Calculated properties

Q: What does ωB97X-D3(BJ) give for gaseous SiFCl2Br⁻ (doublet, anion of: bromodichlorofluorosilane)?
A: The ZPE is 0.173 eV, the ω_min (harmonic) is 83 cm-1 and the highest harmonic frequency ω_max is 822 cm-1.

Task: estimate the ωB97X-D3(BJ) result for gaseous Zr(NEtMe)2⁺ (doublet, rearranged, cation of: bis(ethylmethylamido)zirconium).
Answer: ZPE 6.033 eV

Q: What does ωB97X-D3(BJ) give for gaseous NiI2⁺ (doublet, rearranged, cation of: nickel diiodide) (remark: the ion may have a lower form)?
A: The ZPE is 0.034 eV.

Task: estimate the ωB97X-D3(BJ) result for gaseous MoCl2(CO)3⁺ (doublet, cation of: tricarbonyldichloromolybdenum).
Answer: ZPE 0.729 eV